Calculated properties

Task: estimate the r2SCAN+rVV10 result for a neutral H interstitial in TiNi4Au (F-43m) (24-atom cell).
Answer: DOS near EF (about ±0.4 eV) 0.661 states/eV per atom

Task: estimate the DFT-r2SCAN result for a (100) slab of MnFe7 (No. 139) (9.9 Å thick layer).
Answer: DOS near EF (about ±0.2 eV) 0.796 states/eV per atom, spin polarisation near the Fermi level -58.74 % and largest atomic spin magnetic moment 4.108 μB

Task: estimate the DFT-HSE06 result for a neutral interstitial argon atom in CsMg2Zn2As3 (No. 115) (supercell size: 32 atoms, reference: pure elements) (remark: doubtful: it includes the strain energy of another functional's geometry).
Answer: formation enthalpy 2.59 eV

Q: What does rVV10 give for Al substituting for In in zinc-blende InSb (F-43m) (1 in 16) (remark: doubtful: it includes the strain energy of another functional's geometry)?
A: The substitution energy is -0.11 eV.

Q: What does HISS give for Li3CeBi2 (No. 12)?
A: The largest atomic spin magnetic moment is 1.005 μB.

Q: What does DFT-r2SCAN give for a (100) slab of W7Mo5 (No. 12) (13.3 Å thick layer)?
A: The surface energy σ is 3.27 J/m².

Q: What does DFT-r2SCAN give for Mg2Y3In (P-3m1)?
A: The DOS near EF (about ±0.4 eV) is 0.770 states/eV per atom.

Q: What does rMS-RPBEl give for a (100) slab of Hf2ZrC3 (No. 139) (9.8 Å thick layer)?
A: The DOS near EF (about ±0.2 eV) is 0.262 states/eV per atom.

Task: estimate the r2SCAN+D3(BJ) result for ordered Y4Ge2.5Sn0.5 (No. 82).
Answer: DOS near EF (about ±0.4 eV) 0.384 states/eV per atom

Task: estimate the DFT-r2SCAN result for K2YScTe8 (No. 89).
Answer: Debye temperature from elastic constants 192.5 K

Task: estimate the DFT-r2SCAN result for the (11-20) surface of Ba4PdCuZn2 (P-6m2) (8.9 Å film).
Answer: avg. NN distance rNN 2.863 angstrom, height difference between the highest and lowest nuclei in the film 6.893 angstrom and minimum atomic pair distance r_min 2.446 angstrom

Task: estimate the DFT-r2SCAN result for a (001) slab of MgIn8 (thickness of about 10 Å, with substitution of the outermost In by Ga) (remark: doubtful).
Answer: E_vac − EF 4.08 eV

Task: estimate the DFT-PBEsol result for silver incorporated on the copper sublattice in CuSn2S4 (No. 141) (sublattice concentration 1/4).
Answer: substitution energy 0.41 eV

Q: What does DFT-r2SCAN give for LaIrAl6 (No. 123)?
A: The a is 4.290 angstrom and the unit-cell parameter c is 8.426 angstrom.

Q: What does DFT-HSE06 give for a (100) slab of Pb2SnS3 (≈8-Å-thick layer, film plane {110} in the underlying cubic frame, outermost Pb exchanged for Hg)?
A: The ionization energy is 5.38 eV.

Q: What does DFT-HSE06 give for Cu3AgHg2Sn2S4Se4 (No. 1)?
A: The calculated electronic band gap is 0.46 eV.